DFT results

fluorine substituting for oxygen in amorphous indium zinc oxide with In:Zn = 1:2, at the oxygen position bound to zinc at 1.92, 1.99 and 2.06 Å and to indium at 2.28 Å before defect formation
functional: HISS
remark: a learned potential made the glass; not checked against measurements; one site in one model; includes a lasting rearrangement of the glass
Fermi level, counted upwards from the conduction band minimum, at which the ion takes two electrons and parts into a neutral O vacancy and a distant ion (charge +1): 0.58 eV

F on O's site in amorphous In-Zn oxide (In:Zn = 2:1), at an O site originally bonded to Zn at 1.96 Å, Zn at 2.04 Å, In at 2.13 Å, In at 2.20 Å
functional: HSE06 (relaxed in HSE06)
remark: a learned potential made the glass; not checked against measurements; one site in one model
Fermi level, counted upwards from the conduction band minimum, at which the ion takes two electrons and parts into a neutral O vacancy and a distant ion (charge +1): 0.78 eV